Computed values

When the (100) surface of Ti$_{2}$Mo$_{3}$ (space group C2/m) (19.0 Å film) is calculated with PBEsol, the surface energy is 2.5 J/m^2. When the (11$\bar{2}$0) surface of Sc$_{4}$Au$_{3}$In (space group R$\bar{3}$m) (7.2 Å film) is calculated with SOGGA (remark: doubtful: it includes the strain energy of another functional's geometry), the surface energy is 1.3 J/m^2. We ran HSE06 on the (10$\bar{1}$1) surface of W$_{4}$Ni$_{9}$ (space group R$\bar{3}$m) (11.8 Å film) (remark: doubtful: it includes the strain energy of another functional's geometry) and found that its surface energy is 2.6 J/m^2. When the (100) surface of CaMnSb$_{2}$ (space group P4/nmm) (10.7 Å film) is calculated with CHGNet 0.3.0 (machine-learned potential) (remark: not the ground state), the surface energy is 0.5 J/m^2. When the (10$\bar{1}$0) surface of Zr$_{3}$MnAl$_{3}$Si$_{2}$ (space group P$\bar{6}$2m) (11.4 Å film) is calculated with HSE06 (remark: doubtful: it includes the strain energy of another functional's geometry), the surface energy is 1.7 J/m^2. We ran MACE-MPA-0 (machine-learned potential) on the (110) surface of Cs$_{2}$ZrCl$_{4}$Br$_{2}$ (space group C2/m) (12.7 Å film) and found that its surface energy is 0.1 J/m^2. We ran r2SCAN+D3(BJ)-ATM+SOC on the (10$\bar{1}$1) surface of BaCa$_{2}$P$_{2}$ (space group P$\bar{3}$m1) (10.8 Å film) (remark: doubtful: it includes the strain energy of another functional's geometry) and found that its surface energy is 0.6 J/m^2. When the (100) surface of MnAu$_{2}$Ag$_{6}$ (space group C2/m) (11.7 Å film) is calculated with r²SCAN, the surface energy is 1.1 J/m^2. We ran PET-OMat-S (machine-learned potential) on the (11$\bar{2}$0) surface of ZnMoF$_{6}$ (space group R$\bar{3}$) (10.4 Å film) and found that its surface energy is 0.6 J/m^2. When the (010) surface of Sr2Bi2O2S3 (space group C2/m) (7.9 Å film) is calculated with SCAN+rVV10 (remark: doubtful: it includes the strain energy of another functional's geometry), the surface energy is 0.7 J/m^2. We ran SG4 on the (100) surface of YRh$_{3}$P (space group I4mm) (5.9 Å film) (remark: doubtful: it includes the strain energy of another functional's geometry) and found that its surface energy is 2.0 J/m^2. We ran HSE06 on the (10$\bar{1}$0) surface of TaMnGe (space group P$\bar{6}$2m) (16.7 Å film) (remark: doubtful: it includes the strain energy of another functional's geometry) and found that its surface energy is 2.3 J/m^2. We ran PET-MAD-S 1.6 (machine-learned potential) on the (100) surface of Sr$_{2}$Pd (space group I4/mcm) (14.9 Å film) and found that its surface energy is 0.4 J/m^2. When the (100) surface of La2FeAlO6 (space group I4/m) (5.4 Å film) is calculated with HISS (remark: not the ground state; doubtful: it includes the strain energy of another functional's geometry), the surface energy is 1.1 J/m^2. When the (100) surface of AlBP$_{2}$ (space group Pmn2$_{1}$) (15.5 Å film) is calculated with SCAN+rVV10 (remark: doubtful: it includes the strain energy of another functional's geometry), the surface energy is 0.7 J/m^2. When the (110) surface of VCo$_{8}$ (space group I4/mmm) (10.4 Å film) is calculated with r²SCAN (remark: doubtful), the surface energy is 2.5 J/m^2. We ran HSE06 on the (110) surface of Sc5Ag4In (space group P4/mmm) (4.8 Å film) (remark: doubtful: it includes the strain energy of another functional's geometry) and found that its surface energy is 1.2 J/m^2. We ran N12 on the (100) surface of Y2ScAu2 (space group P4/mbm) (11.9 Å film) (remark: doubtful: it includes the strain energy of another functional's geometry) and found that its surface energy is 1.4 J/m^2. When the (100) surface of CoAu$_{2}$Zn$_{5}$ (space group I4/mmm) (5.9 Å film) is calculated with HSEsol (remark: doubtful: it includes the strain energy of another functional's geometry), the surface energy is 1.3 J/m^2. We ran r²SCAN on the (001) surface of filled β-Mn-type Mo$_{3}$Pd$_{2}$N (10.2 Å film) and found that its surface energy is 2.7 J/m^2. When the (110) surface of MgCd4O5 (space group I4/mmm) (9.3 Å film) is calculated with MACE-MPA-0 (machine-learned potential), the surface energy is 0.5 J/m^2. When the (001) surface of Nb$_{6}$Mo$_{5}$Al (space group Immm) (13.6 Å film) is calculated with PBEsol, the surface energy is 2.9 J/m^2. When the (11$\bar{2}$0) surface of Mn$_{2}$Co$_{2}$SiGe (space group P$\bar{6}$m2) (7.9 Å film) is calculated with PBEsol, the surface energy is 2.2 J/m^2. When the (010) surface of TiW$_{2}$AgAl$_{5}$ (space group Fmm2) (6.7 Å film) is calculated with PBEsol, the surface energy is 1.9 J/m^2. When the (100) surface of SrCuCrAs$_{2}$ (space group I$\bar{4}$m2) (4.0 Å film) is calculated with HSE06 (remark: doubtful: it includes the strain energy of another functional's geometry), the surface energy is 0.6 J/m^2. We ran MS-B86bl on the (0001) surface of Au3SnBi3 (space group R-3) (11.3 Å film) (remark: doubtful: it includes the strain energy of another functional's geometry) and found that its surface energy is 0.2 J/m^2. We ran r2SCAN+SOC on the (110) surface of NbPt$_{4}$Pd$_{2}$ (space group C2/m) (10.7 Å film) and found that its surface energy is 2.1 J/m^2. We ran HSE06 on the (110) surface of ZrMoN (space group P4/nmm) (9.0 Å film) (remark: doubtful: it includes the strain energy of another functional's geometry) and found that its surface energy is 2.1 J/m^2. When the (110) surface of Sr4RhAg2 (space group C2/m) (13.2 Å film) is calculated with HSE12 (remark: doubtful: it includes the strain energy of another functional's geometry), the surface energy is 0.6 J/m^2. We ran HSE06 on the (100) surface of Pt$_{4}$CuAl$_{3}$ (space group Fmmm) (4.0 Å film) (remark: doubtful: it includes the strain energy of another functional's geometry) and found that its surface energy is 1.8 J/m^2. We ran LDA on the (110) surface of NbVMn$_{2}$ (space group P4/mmm) (8.3 Å film) (remark: doubtful: it includes the strain energy of another functional's geometry) and found that its surface energy is 3.2 J/m^2. When the (100) surface of Rh$_{5}$Al (space group Cmmm) (11.3 Å film) is calculated with r²SCAN, the surface energy is 2.5 J/m^2.